DFT results

chlorine adatom on graphene
functional: rev-vdW-DF2
remark: not checked against measurements
atomic adsorption energy with respect to the isolated atom (negative means binding): -1.010 eV

amorphous HfO2 with 6.7 OH per nm², reaction O-[C5H13O2Si]* + Hf(OtBu)4 → O-Hf(OtBu)3* + [C5H13O2Si]OtBu* (Hf(OtBu)4 = tetrakis(tert-butoxo)hafnium) at a full inhibitor layer of trimethoxy(propyl)silane (bound by Si(nPr)(OMe)3 + H* → SiC5H13O2* + CH4O; 2.5 per nm²), 1.19 nm² cell
functional: r2SCAN+rVV10
remark: not checked against measurements; a higher saddle may lie on the way; an unconfirmed saddle; one patch of a glass that a learned potential made
transition-state energy relative to the separated reactants: 2.12 eV

wurtzite Al0.67Sc0.33N co-doped with Be on 8.33% of cation sites and O on 8.33% of anion sites, cell relaxed to zero stress, single Al28Sc16Be4N44O4 SQS, all units switched together via the layered hexagonal phase
functional: HSE06 on r2SCAN+rVV10 geometries
remark: not checked against measurements
ΔEsw (switching barrier): 92.6 meV per formula unit

YF3(010), reaction Y(NMe2)2* + F* + Ga(NMe2)3(g) → Y(NMe2)3* + GaF(NMe2)2(g) at a top Y atom (originally bonded to 8 F), 1.66 nm² cell
functional: RPBE//r2SCAN+rVV10
remark: not checked against measurements; a state may be metastable
reaction energy of ligand uptake: 2.92 eV

low-density a-InGaZnO4 model with ρ = 4.75 g·cm⁻³, O atom (bonded to 1 In and 2 Ga; 3.18 Å from the defect) at interstitial H (charge -1; as H on metal; nearest metals In at 1.9 Å, Zn at 1.9 Å, In at 2.3 Å, Ga at 3.1 Å and In at 3.3 Å)
functional: r2SCAN
remark: not checked against measurements; a learned potential made the glass; usually not the lowest form at this charge; includes a lasting rearrangement of the glass; without the cell's charged background, about 0.2 eV higher per unit of positive charge; with the core hole its sign may differ
initial-state O 1s core-level shift (CLS) from the mean O binding energy in the defect-free film: 0.18 eV
defect-induced initial-state shift in the O 1s binding energy of the same atom: -0.03 eV

gas-phase reaction SiFI3 → SiFI + I2
functional: ωB97M-V//PBE0-D3(BJ)
remark: not checked against measurements
molar enthalpy of reaction at 298 K: 272.2 kJ mol⁻¹

Ta_Hf in free-standing monolayer 1T-HfS2
functional: r2SCAN+rVV10 with spin–orbit coupling
remark: such values missed their lab check
(+1/0) donor level above the valence band: 1.09 eV
(+1/0) donor level below the conduction band: 0.48 eV
position of the +1/0 defect transition level relative to E_vac: -5.55 eV
(0/-1) acceptor level above the valence band: 1.58 eV
(0/-1) acceptor level below the conduction band: -0.01 eV
position of the 0/-1 defect transition level relative to E_vac: -5.06 eV

the reaction cyclo[C(CH2CH3)CH2CH2CH2CH]* → cyclo[C(CH2CH3)CH2CH2CHCH]* + H* on Al/Co-terminated CoAl(110)
functional: RPBE//rev-vdW-DF2
remark: not checked against measurements
reaction energy at infinite separation of the adsorbed species: -0.26 eV

Ru2Al3 (I4/mmm), O interstitial (O(i)), lowest-energy site, O coordinated by 3 Al and 1 Ru
functional: r2SCAN
Bader charge on O: -1.69 e
oxygen atomic volume V from Bader partitioning: 10.4 Å³

MgO, Y-on-Mg substitution (YMg), best-case growth conditions for incorporation, μ_Y = -0.77 eV and μ_Mg = 0 eV with the elemental standard states as zero
functional: r2SCAN with HSE06 band edges + a polaron self-interaction correction
remark: not checked against measurements
formation energy at the VBM for charge state 0: 3.12 eV

first transition state in the aqueous cleavage of the Si-N bond of Si(NH2)3-NHSiH3 (a cluster model of silicon nitride) by NH2OH (by its O), 3 further explicit waters, etchant at 1 mol/L, associative path; at this point: Si-O forms and H transfer
functional: ωB97M-V/SMD//B3LYP-D4
Wiberg index of the scissile Si–N bond to the leaving group: 0.82
net atomic charge of the silicon centre from intrinsic atomic orbitals: 1.75 e
leaving-nitrogen IAO charge: -1.18 e
Wiberg index for the partially formed Si-O bond: 0.11

fragmentation pathway [SiFBrI]⁺ → SiFI + [Br]⁺ (gas phase)
functional: ωB97M-V//ωB97X-D3(BJ)
remark: not checked against measurements
reaction energy for dissociation at 0 K: 6.00 eV

amorphous In-Ga-Zn oxide (In:Ga:Zn = 1:3:2), Ga atom (bonded to 4 O; 3.24 Å from the defect) at interstitial H (charge +1; as a hydroxyl; nearest metals Ga at 2.3 Å, Zn at 2.4 Å, Zn at 2.7 Å, Zn at 2.7 Å and Ga at 3.2 Å)
functional: r2SCAN
remark: not checked against measurements; a learned potential made the glass; without the cell's charged background, about 0.2 eV higher per unit of positive charge; with the core hole its sign may differ
initial-state Ga 1s core-level shift (CLS) from the mean Ga binding energy in the defect-free film: 0.50 eV
defect-induced initial-state shift in the Ga 1s binding energy of the same atom: 0.06 eV

Ir (Fm-3m), Ir interstitial at the 60° 1/2⟨110⟩ dislocation, Burgers vector b = 1/2⟨110⟩, ξ = ⟨110⟩, glide on (111), linear defect density of 1 per 8.1 Å
functional: PBEsol
remark: the same calculation in r2SCAN missed its lab check in other metals; may not be converged with the cell's size
binding energy to the dislocation (positive = attractive): 7.60 eV

gas-phase reaction SbCl3(NH2Me) → SbCl3 + MeNH2
functional: ωB97M-V//PBE0-D3(BJ)
remark: not checked against measurements
bond dissociation enthalpy (BDE) at 298 K: 51.7 kJ mol⁻¹
ΔGr at 298 K and 1 bar: 9 kJ mol⁻¹
ΔGr at 500 K and 1 bar: -22 kJ mol⁻¹
ΔGr at 700 K and 1 bar: -52 kJ mol⁻¹

w-BeO:Mg with Mg at 41.7% of cation sites, cell and ions relaxed to zero stress, one Be28Mg20O48 SQS cell, single ferroelectric domain
functional: HSE06
remark: not checked against measurements
elastic stiffness constant C11: 215 GPa
elastic stiffness constant C12: 90 GPa
elastic stiffness constant C13: 109 GPa
elastic stiffness constant C33: 213 GPa
elastic stiffness constant C44: 87 GPa